{"formula": "Y5Ru2", "sg": "C2/c, no. 15", "xc": "r2SCAN+rVV10", "net magnetization [Bohr magnetons per atom]": 0.0}
{"formula": "BaScTe2", "sg": "P63/mmc, no. 194", "xc": "a learned potential, which relaxed it where DFT didn't", "volume after relaxation with a machine-learning potential only [Å³/atom]": 31.75, "formation energy E_f from a purely MLIP-based relaxation [eV atom⁻¹]": -1.595, "ML-predicted energy above hull at the ML-relaxed geometry [meV atom⁻¹]": 108}